DFT results

With GGA-PBEsol, we obtain for neutral antisite Sb on the P sublattice in ordered InP0.5Sb0.5 (No. 160) (28-atom cell) a density of electronic states g(E) within roughly 0.4 eV on either side of the Fermi level of 0.052 states/eV per atom.
In the lab, NiSi2 (Fm-3m) shows a work function of 5.03 eV. Calculations on the (111) surface plane of NiSi2 (No. 225) (9.4 Å film) with DFT-LDA yield a workfunction of 4.70 eV.
Calculations on zinc-blende MgSe with GGA-PBEsol yield a mean atomic volume of 26.2 Å³ per atom.
Calculations on Sn4PdNi3Zr4 (No. 215) with r²SCAN yield a longitudinal wave velocity of the polycrystalline aggregate of 5.407 km s⁻¹, a polycrystalline transverse sound velocity of 3.082 km s⁻¹ and a Debye temperature derived from elastic moduli of 377.9 K.
With GGA-PBE, we obtain for the (10-10) surface plane of InAl5N6 (No. 157) (14.4 Å film) an ionization potential of 6.01 eV.
With GGA-PBE, we obtain for the (11-20) surface plane of AuPt (No. 187) (9.7 Å film) a workfunction of 5.14 eV.
Experimentally, TlInTe2 (I4/mcm) has a Debye temperature of 148 K (TlSe type). With GGA-PBEsol, we obtain for tetragonal TlInTe2 (I4/mcm) a single-crystal elastic constant C44 of 17.01 GPa, a polycrystalline Poisson's ratio ν (Hill average) of 0.257, a longitudinal wave velocity of the polycrystalline aggregate of 2.518 km s⁻¹, a polycrystalline transverse sound velocity of 1.440 km s⁻¹ and a Debye temperature derived from elastic moduli of 151.3 K.
Experiment gives ZrO2 (phase not stated) a mean surface energy of 0.6 J/m². Calculations on the (100) surface of ZrO2 (Pca21) (7.9 Å film) with SevenNet-0+D3(BJ) (machine-learned potential) (remark: doubtful: the cells may differ in a second way, such as a distortion that only some of them made, so their differences needn't come from the stated change) yield a surface energy of 1.43 J/m2.